With RPBE, we obtain for B at the (11-22)[1-100] symmetric tilt grain boundary in hcp Ru (one solute atom per 0.95 nm²) (remark: the same calculation in r2SCAN missed its lab check) a min E_seg vs. interstitial solute in bulk Ru (E_seg < 0: segregation favored) of -1.41 eV.